Simulation summary

cyclo[C(CHCH₂)CHCHCHCH]* → cyclo[C(CHCH)CHCHCHCH]* + H* on Co(0001) | harmonic transition-state theory on rev-vdW-DF2 (remark: this method missed its lab check on barriers) | log10 of the forward rate constant in s⁻¹ (200 °C): 8.8 | log10 of the forward rate constant in s⁻¹ (300 °C): 9.5 | log10 of the forward rate constant in s⁻¹ (400 °C): 10.1 | log10 of the backward rate constant in s⁻¹ (300 °C, per site at unit coverages): 8.4
adsorbate-free Rh(111), surface Rh atom (bonded to H and 9 Rh; level with the adsorbate-free surface's top heavy atom; one of 4 alike) beside reacted PH3 (split into HP (on Rh) and 2 × H (on Rh)), coverage 1.01 per nm² | r2SCAN on r2SCAN+rVV10 geometries (remark: other products may be lower) | Bader charge of Rh (ground state): -0.01 e | Bader charge of Rh (with the core hole, counting its charge): -0.12 e
alpha-Al₂O₃ [R3̄c, No. 167], Vac(O)-mediated F(O) diffusion, path: the lowest for long-range travel, charge +3 | HSE06 hybrid DFT (remark: the pair may not be bound; a rival form or path lies close; not checked against measurements) | lowest principal value of the saddle's elastic dipole less the ground state's orientation average (positive if it expands the crystal): -4.7 eV | middle principal value of the saddle's elastic dipole less the ground state's orientation average (positive if it expands the crystal): 2.1 eV | highest principal value of the saddle's elastic dipole less the ground state's orientation average (positive if it expands the crystal): 12.7 eV
wurtzite GaN [P6₃mc, No. 186], Ti at the Ga position, charge 0, spin 1/2, about Cs symmetry, nucleus: Ga with 4 N at 1.94 to 1.96 Å, 3.16 Å from the atom with the most spin, mean of 2 alike | HSE06 hybrid DFT (remark: the isotropic part lacks core polarization) | isotropic ⁶⁹Ga hyperfine coupling a: 62.8 MHz | axial ⁶⁹Ga hyperfine coupling b (A∥ = a + 2b): 1.95 MHz
Ru(0001) (bare) against a-Si₃N₄ terminated by NH₂ at 4.3 per nm² and NH at 4.3 per nm², initial uptake of bis(ethylcyclopentadienyl)ruthenium after the inhibitor diethyl disulfide (100 Pa; a layer with a one-molecule gap in each cell wherever it stays), precursor at 10 Pa | transition-state theory on r2SCAN+rVV10 (no better than guessing on published processes) (remark: this method missed its lab check on sticking probabilities; first steps on ideal surfaces, not a film's selectivity; one patch of a glass that a learned potential made; the slab has a lower form; this approach missed its lab check on selectivity; uptake on Ru(0001) is rough; uptake on Si3N4 is rough) | log10 of the uptake rate on Ru(0001) over that on Si3N4 (150 °C): 24.2 | log10 of the uptake rate on Ru(0001) over that on Si3N4 (250 °C): 20.6 | log10 of the uptake rate on Ru(0001) over that on Si3N4 (350 °C): 18.1
2H-MoTe2 [P63/mmc], Ru on Mo's site | G0W0@r2SCAN + r2SCAN+rVV10 relaxation energies (remark: less sure for a partly filled d or f shell; not converged with the cell's size; not checked against measurements) | transition level above valence band (+1/0): 0.48 eV
m-ZrO₂ (space group P21/c) with substitutional Al at 6.25% and Ge at 3.12% of cation sites plus charge-compensating vacancies at 1.56% of O sites, stress-free, one quasi-random Zr29Al2GeO63 cell | r2SCAN+rVV10 | mean Bader charge of Al: 2.59 e | mean Bader charge of Zr: 2.68 e | mean Bader charge of Ge: 2.54 e | mean Bader charge of O: -1.36 e
densified amorphous SiO2, reaction Si-O + H2O → Si-OH + H-O of one molecule with one Si-O bond, at one 1.61 Å bond picked as typical, with the attacked Si bonded to 4 O, and the leaving O to 2 Si at an angle of 143° to the bond, before the molecule comes | r2SCAN+rVV10 (remark: the glass is a bond-switching model) | Bader charge of the attacked Si: 3.28 e | Bader charge of the leaving O: -1.63 e
amorphous InGaZnO4, O atom (neighbours Ga at 1.88 Å (which has 4 O), Zn at 1.99 Å (4 O), Zn at 2.11 Å (4 O), In at 2.26 Å (5 O); 1.75 Å from the defect) at an O vacancy (charge +2; the missing O was bonded to 1 In and 2 Zn; nearest metals In at 2.2 Å, Zn at 2.4 Å, Zn at 2.5 Å, Ga at 2.7 Å and Ga at 2.8 Å) | r2SCAN meta-GGA (remark: such values missed their lab check; a learned potential made the glass) | quadrupole coupling C_Q of ¹⁷O: -2.59 MHz | field-gradient asymmetry η: 0.48
a 2-atom Pt cluster on bare Ge(100), with buckled dimers (p(2×2)), lowest form found, including any reaction with the surface | HSE06+D3(BJ)//r2SCAN+rVV10 (remark: the same calculation in r2SCAN+rVV10 missed its lab check; an atom lies within the surface; may include a change of the surface itself; it reacts with the surface, and a lower structure may well be missing; the program warned about an electronic state) | binding energy per atom against isolated adatoms (positive if bound): 0.43 eV
InCl(OH)⁺ + OH + 2e⁻ channel in electron ionization of gas-phase InCl(OH)₂ | PBE0-D3(BJ)//ωB97X-D3(BJ) (remark: not checked against measurements) | thermochemical threshold energy at 0 K: 11.28 eV
clean (001) face of TiSi₂ in the C54 structure, surface Ti atom (bonded to H and 8 Si, and to C and Mg of the adsorbate; level with the adsorbate-free surface's top heavy atom) beside intact adsorbed MgCp2, coverage 0.64 per nm² | r2SCAN+rVV10 (remark: the thin slab distorts; the surface is metastable, as it has a lower form; partly dissociated, with a bond stretched by over 18%) | bond length Ti-H: 2.20 Å | shortest bond length Ti-Si: 2.58 Å | longest bond length Ti-Si: 2.95 Å | bond length Ti-C (to the adsorbate): 2.49 Å | bond length Ti-Mg (to the adsorbate): 3.24 Å
gas-phase dissociative ionization e⁻ + HfF(NMe2) → Hf(NMe2)⁺ + F + 2 e⁻ | ωB97M-V//ωB97X-D3(BJ) (remark: not checked against measurements) | thermochemical threshold energy at 0 K: 12.71 eV
wurtzite AlN alloyed with Mg and Ti at 8.33% and 8.33% of the cation sites, respectively, (0001) film at -3% biaxial strain, one quasi-random Al40Mg4Ti4N48 cell, lowest unconstrained path found for polarization reversal in 48 formula units | r2SCAN meta-GGA (remark: not checked against measurements) | switching barrier: 86.1 meV per formula unit
dissociation of adsorbed NO into adsorbed N and O on the Al-terminated γ-TiAl(110) surface | RPBE//rev-vdW-DF2 (remark: no saddle was found on the path) | energy of the proposed path's top above the adsorbed reactant: 0.00 eV
bare Cu(111), (cyclopentadienyl)tris(dimethylamido)hafnium adsorbed on a full inhibitor layer of trichloro(propyl)silane (bound by Si(nPr)Cl3 → SiC3H7Cl2* + Cl*; 2.0 per nm²), 1.48 nm² cell, gas at 10 Pa | transition-state theory on r2SCAN+rVV10 (remark: not checked against measurements; with estimated vibrations) | log10 of the equilibrium fractional coverage by the intact molecule, ignoring reactions (250 °C): -7.9
isolated Au atom on a suspended pristine GaS monolayer | HSE06+rVV10 on r2SCAN+rVV10 geometries (remark: not checked against measurements) | barrier to pass through the sheet from its deepest site: 1.59 eV
the gas-phase dissociation GaH3(py) → GaH3 + pyridine, py: pyridine | r2SCAN-D4//ωB97X-D3(BJ) (remark: not checked against measurements) | bond dissociation energy at 0 K: 1.02 eV
near-interface Si dangling bond backed by three Si, Al₂O₃ on Si(001), 0.5 Å into the Si from interface 2, the lower (001) face of Si against Al2O3, total charge 0, reaction: Si• + H2O → Si-OH + H | RPBE (remark: one path at one site in one model; the released atom ends up bonded, not free; the start was held apart, and is no minimum; the path dips below its start; not checked against measurements) | energy of the initial state relative to the neutral dangling bond alone and H2O in the gas: 0.33 eV
gas-phase reaction Ru(tmm)(CO)2 + Si(OOH)(OSiH3)3 → RuH(OOSi(OSiH3)3)(tmm)(CO)2, second reactant: a molecular model of a hydroperoxide; surface modeled: silica; tmm: trimethylenemethane | PBE0-D3(BJ)//ωB97X-D3(BJ) (remark: not checked against measurements; the pair has a much lower bound form, so the molecule may stay on the site instead; a species has a lower, rearranged form) | reaction enthalpy at 298 K: 14.2 kJ/mol
aqueous cleavage of the Si-H bond of Si-H on the dimer of a nine-atom cage cut from Si(100) and capped with H (a cluster model of silicon) by F⁻, 3 further explicit waters, etchant at 1 mol/L, associative path | ωB97M-V/SMD//B3LYP-D4 (remark: this method missed its lab check) | Gibbs energy of the product complex relative to the separated reactants (25 °C): -8.3 kJ/mol
antimony-doped Si₃Ge (P-4m2) containing 2.5×10²⁰ cm⁻³ of substitutional Sb_Ge (2.08% of that sublattice), ordered alloy, periodic array of neutral dopants, at the undoped r2SCAN lattice, no spin-orbit coupling | LAK on r2SCAN geometries (remark: the same calculation in HSE06 missed its lab check) | optical effective mass along c (undoped host with as many electrons in rigid bands): 0.359 m_e | optical effective mass perpendicular to c (undoped host with as many electrons in rigid bands): 0.515 m_e
reconstructed bare β-Si₃N₄(0001) after substitution of F for N (0.7 N sites per nm², 3 F per site), 1.50 nm² cell | r2SCAN+rVV10 (remark: a rebuilt layer, which a real surface needn't reach) | number of broken back bonds in the cell: 2
tetragonal HfSiO₄ [I4₁/amd, No. 141], vacant Hf site, charge -3, spin 1/2, about Cs symmetry, nucleus: Si with 4 O at 1.60 to 1.69 Å, 1.69 Å from the atom with the most spin | r2SCAN on HSE06 geometries (remark: this charge is never the stable one) | net spin on the atom (in its Voronoi cell): -0.008 electrons